formula  system  theory  remark  nuclear quadrupole coupling constant C_Q of ¹⁷O [MHz]  electric field gradient asymmetry parameter
InGaZnO4 with an amorphous structure  O atom (bonded to 1 Ga and 3 Zn; 3.43 Å from the defect) at an O vacancy holding one H (charge -1; as H on metal; the missing O was bonded to 3 In and 1 Ga; nearest metals Ga at 1.5 Å, Zn at 1.9 Å, Ga at 2.2 Å, Zn at 3.2 Å and Ga at 3.3 Å)  r2SCAN  such values missed their lab check; a learned potential made the glass; metals trap two of the electrons, and in HSE06 such forms are almost never as stable as charge +1  -2.38  0.78